[RPA@r²SCAN] W3Te2S4 (space group P1): energy relative to the composition-weighted average of WS2 and WTe2 in their R3m forms = 23.49 meV atom⁻¹